PW91 predicts that ordered Mo0.5W0.5N (P-6m2, No. 187) (P-6m2 order with 6% unlike pairs) (remark: doubtful: it includes the strain energy of another functional's geometry) has an E − E(P-6m2 order, 12% unlike pairs) of 2.078 meV atom⁻¹.
GGA-PBEsol gives TiMoN2 (P-6m2, No. 187) (P-6m2 order with 6% unlike pairs) (remark: doubtful: it includes the strain energy of another functional's geometry) an E − E(P-6m2 order, 12% unlike pairs) of 9.318 meV atom⁻¹.